Calculated properties

Q: What does r²SCAN give for tetragonal Ta3HfC4 [#123]?
A: The volume is 11.4 Å³ per atom.

Q: What does PBE+D3 give for B2NP [Amm2]?
A: The volume is 10.7 Å³ per atom.

Task: estimate the PET-OMat-S (machine-learned potential) result for tetragonal Al2CuNi [#123].
Answer: volume 12.6 Å³ per atom

Task: estimate the PBE result for B4 MgSe ((0001) biaxial strain, ε = -2%).
Answer: volume 26.9 Å³ per atom